Simulation summary

The reaction SiH2Cl2 → SiH2Cl* + Cl* (dissociative adsorption) on Cu(111) clean surface (0.88 nm² cell) was studied in r2SCAN+rVV10, where its zero-point vibrational energy (ZPVE) correction to the barrier height, measured from the adsorbed state equals 0.00 eV, its ZPE(TS) − ZPE(separated reactants) equals -0.07 eV, its ZPE shift of the initial-state adsorption energy (before reaction) equals -0.07 eV and its difference in zero-point energy between the product and the separated reactants (product minus reactants) equals -0.06 eV.
An S atom (bonded to 3 W of the surface) of reacted thiophene (split into C4H4 (on W) and S (on W)) on clean W(110) surface (coverage 0.88 per nm²) was studied in r2SCAN ΔSCF on r2SCAN+rVV10 geometries (remark: not checked against measurements; other products may be lower), where its core-level S 2p3/2 binding-energy shift (relative to S bonded to 2 C in gaseous thiophene, after adding the adsorbate-free surface's work function) equals -3.30 eV, its initial-state part of the S 2p3/2 shift (relative to S bonded to 2 C in gaseous thiophene, after adding the adsorbate-free surface's work function) equals 0.18 eV and its final-state (screening) part of the S 2p3/2 shift (relative to S bonded to 2 C in gaseous thiophene, after adding the adsorbate-free surface's work function) equals -3.48 eV.
The C self-interstitial (C_{i}) in diamond (C) (charge -1, spin 1/2, about C2v symmetry, nucleus: C with 3 C at 1.30 to 1.40 Å, part of the defect, 1.3 Å from the atom with the most spin) was studied in DD-PBE0 on HSE06 geometries, where its isotropic ¹³C hyperfine coupling constant equals -28.6 MHz, its anisotropic ¹³C HFC A_aniso (A∥ = A_iso + 2A_aniso) equals -2.41 MHz and its spin density integrated over the atom's Voronoi cell equals 0.007 electrons.
Within rev-vdW-DF2, one Cu atom filling a single Ni vacancy 2.1 Å beneath the Al/Ni-terminated (110) facet of NiAl is found to have a Cu z-coordinate relative to the top atoms of the clean slab (positive towards vacuum) of -2.10 Å, a deviation of the copper atom from the regular lattice position of 0.05 Å, a r(Cu–nearest Al) of 2.52 Å, a r(Cu–nearest Ni) of 2.78 Å, a net Bader charge of Cu of -1.13 e and a maximum host-atom displacement Δr_max of 0.08 Å.
C at the B position (C_{B}) in c-BN (charge 0, spin 1/2, about C3v symmetry, nucleus: B with 4 N at 1.55 to 1.56 Å, 2.35 Å from the atom with the most spin, mean of 3 alike) was studied in DD-PBE0 on HSE06 geometries (remark: this charge is never the stable one), where its isotropic component of the boron-11 hyperfine interaction equals 17.8 MHz, its axial part b of the boron-11 hyperfine tensor (where A∥ = a + 2b) equals 1.22 MHz, its boron-11 quadrupole coupling constant (QCC) equals 0.23 MHz and its spin density integrated over the atom's Voronoi cell equals 0.020 electrons.
the gas-phase dissociative electron attachment e⁻ + Mg(iPr-amd) → Mg + iPr-amd⁻ (iPr-amd: N,N'-diisopropylacetamidinato) was studied in ωB97M-V//ωB97X-D3(BJ) (remark: not checked against measurements), where its thermochemical threshold at 0 K equals 0.38 eV.
Within PW6B95-D3(BJ)//ωB97X-D3(BJ), the gas-phase addition MoO2F2 + CH3OH → MoO(CH3O)(OH)F2 (remark: not checked against measurements) is found to have an enthalpy change from reactants to products at 298 K of -46.7 kJ/mol.
Within DFT-PBEsol, the Σ = 19 (331)[1-10] symmetrical tilt boundary in CsCl-type RuAl (remark: not checked against measurements) is found to have an interfacial work of separation of 3.83 J/m².